Calculated properties

## RbK2BAs2 (C2/c)
r2SCAN+rVV10 results
hole mass (at 12° from [10−1]): 0.70 m_e
hole mass (along b): 1.3 m_e
hole mass (at 15° from [101]): 2.6 m_e

## CaLa$_3$Ir (P$\bar{1}$, triclinic)
r2SCAN results
energy of formation: -0.4 eV per atom